Simulation summary

DD-PBE0 on HSE06 geometries gives the Zn–F complex (Zn_Al–F_O) in sapphire (alumina) (charge +1, spin 1/2, about C1 symmetry, nucleus: O with 3 Al at 1.84 to 1.95 Å and 1 Zn at 1.91 Å, 2.78 Å from the atom with the most spin) an a_iso(¹⁷O) of -4.95 MHz, an axial component of the ¹⁷O hyperfine tensor, (A∥ − A_iso)/2 of -4.32 MHz, a ¹⁷O quadrupolar coupling constant CQ of 2.64 MHz and a net unpaired spin inside the atomic Voronoi polyhedron of 0.022 electrons. hybrid DFT (HSE06) gives the Mg–C complex (Mg_Hf–C_O) in m-hafnium oxide (charge 0, spin 1, on the O site with 3 Hf at a mean 2.08 Å, about C1 symmetry, nucleus: O with 3 Hf at 2.13 to 2.18 Å and 1 Mg at 2.29 Å, 2.68 Å from the atom with the most spin) (remark: the ground state is unsure) an a_iso(¹⁷O) of -11.3 MHz, an axial component of the ¹⁷O hyperfine tensor, (A∥ − A_iso)/2 of -2.70 MHz, a ¹⁷O quadrupolar coupling constant CQ of 0.97 MHz, an asymmetry of the EFG tensor of 0.87, a net unpaired spin inside the atomic Voronoi polyhedron of 0.042 electrons and a s-projected spin magnetization within the atom's PAW sphere of 0.003 electrons. PBEsol on HSE06 geometries predicts that the Ge–C complex (Ge_Zr–C_O) in monoclinic zirconia (charge +1, spin 1/2, on the O site with 4 Zr at a mean 2.21 Å, about C1 symmetry, nucleus: O with 3 Zr at 2.09 to 2.22 Å, 2.83 Å from the atom with the most spin) (remark: this charge is never the stable one) has an a_iso(¹⁷O) of -4.82 MHz, an axial component of the ¹⁷O hyperfine tensor, (A∥ − A_iso)/2 of -1.38 MHz, a ¹⁷O quadrupolar coupling constant CQ of 0.80 MHz and a net unpaired spin inside the atomic Voronoi polyhedron of 0.010 electrons.